{"formula": "Y2RuZn6", "sg": "P-3m1", "xc": "DFT-r2SCAN", "interband ε2 (3 eV)": 13, "interband ε2 (5 eV)": 6.2}
{"formula": "Ni4PdSe8", "sg": "#12", "xc": "DFT-r2SCAN", "interband ε2 (3 eV)": 7.5, "interband ε2 (5 eV)": 4.1}
{"formula": "Eu3CdO", "sg": "#221", "xc": "r²SCAN+rVV10", "interband ε2 (3 eV)": 5.4, "interband ε2 (5 eV)": 4.0}
{"formula": "Ta2Se2S", "sg": "#11", "xc": "DFT-r2SCAN", "interband ε2 (0.5 eV)": 34, "interband ε2 (0.75 eV)": 23, "interband ε2 (1 eV)": 18, "interband ε2 (1.25 eV)": 11, "interband ε2 (1.5 eV)": 7.9, "interband ε2 (2 eV)": 7.3}
{"formula": "YPt2Al3", "sg": "#191", "xc": "DFT-r2SCAN", "interband ε2 (0.5 eV)": 98, "interband ε2 (0.75 eV)": 57, "interband ε2 (1 eV)": 32, "interband ε2 (1.25 eV)": 26, "interband ε2 (1.5 eV)": 20, "interband ε2 (2 eV)": 12}
{"formula": "Ta5Nb2Ni6", "sg": "#166", "xc": "DFT-r2SCAN", "interband ε2 (3 eV)": 18, "interband ε2 (5 eV)": 13}
{"formula": "Ba3Sn2Ge2", "sg": "#71", "xc": "DFT-r2SCAN", "interband ε2 (0.5 eV)": 27, "interband ε2 (0.75 eV)": 26, "interband ε2 (1 eV)": 11, "interband ε2 (1.25 eV)": 9.1, "interband ε2 (1.5 eV)": 7.4, "interband ε2 (2 eV)": 8.6}
{"formula": "TiRhPdCu", "sg": "Pmmm", "xc": "DFT-r2SCAN", "interband ε2 (0.5 eV)": 13, "interband ε2 (0.75 eV)": 16, "interband ε2 (1 eV)": 22, "interband ε2 (1.25 eV)": 34, "interband ε2 (1.5 eV)": 40, "interband ε2 (2 eV)": 60}